compound  symmetry  case  method  remark  ⁹¹Zr isotropic hyperfine coupling constant [MHz]
monoclinic ZrO2  P21/c  interstitial N, charge +2, spin 1/2, about C1 symmetry, nucleus: Zr with 7 O at 2.04 to 2.46 Å, 3.3 Å from the atom with the most spin  HSE  the isotropic part is numerically unsure by about 3 MHz; the isotropic part lacks core polarization  -7.00
ordered Hf$_{0.5}$Zr$_{0.5}$O$_2$  #7  iron substituting for hafnium, polar orthorhombic phase, Hf and Zr in alternate (001) planes, charge 0, spin 3, about C1 symmetry, nucleus: Zr with 7 O at 2.02 to 2.29 Å, 3.69 Å from the atom with the most spin  PBEsol on HSE06 geometries  hardly checked against measurements for such a metal; a lower, rearranged state exists; not a gapped ground state in this method; the isotropic part is numerically unsure by about 3 MHz; the isotropic part lacks core polarization  -1.83